First-principles data

## zirconium disulfide, freestanding sheet, -0.75% biaxial strain in its plane
PBEsol results
ionization energy: 6.31 eV

## In$_{5}$GaSe$_{6}$, freestanding sheet
r2SCAN results
remark: doubtful
ionization energy: 6.18 eV

## tungsten diselenide, freestanding sheet
PBE+rVV10L results
ionization energy: 5.13 eV

## Hf$_{2}$ZrSe$_{6}$, freestanding sheet, -1.5% biaxial strain in its plane
PBE results
ionization energy: 5.21 eV

## Ga$_{4}$SeS$_{5}$, freestanding sheet
PBEsol0 results
ionization energy: 6.86 eV

## AlBSb$_{2}$, freestanding sheet
HSE06 results
ionization energy: 5.15 eV

## WMoTe$_{4}$, freestanding sheet, +0.5% biaxial strain in its plane
r2SCAN results
ionization energy: 4.92 eV

## ZnSnO$_{2}$, freestanding sheet
PBEsol results
ionization energy: 5.09 eV